Simulation summary

With r2SCAN molecular dynamics, we obtain for one impact of a neutral 6.8 eV Xe atom on bare Pt(111) (incident at 30° from the normal, on a line that passes 1.76 Å from Pt at the top and 1.02 Å from Pt at the top, slab at 0 K, at the moment of the greatest force on the projectile) (remark: one trajectory, not a mean) a force felt by the impacting particle of 9.2 eV/Å, a distance r from the incident particle to the nearest Pt atom of 2.23 Å, a projectile depth coordinate measured from the host's highest atom (positive into the solid) of -1.92 Å and a projectile kinetic energy E_k of 3.85 eV. With r2SCAN+rVV10, we obtain for a free-standing (0001) film of 6 cation layers cut from wurtzite (P63mc) AlN (2×2 cell, with 2 × (F⁻ added on the positive face and H⁺ added on the negative face) per 33 Å² cell) (remark: not checked against measurements; includes the effect of the field from its faces' net charge) an excess normal force per unit width per face along the 6.20 Å cell edge (positive in tension) of -4.95 N/m, a surface excess stress per side of the slab, at right angles to the 6.20 Å cell axis (negative if compressive) of -4.99 N/m and a magnitude of the excess stress σ_xy per face (x along the 6.20 Å cell edge) of 0.10 N/m.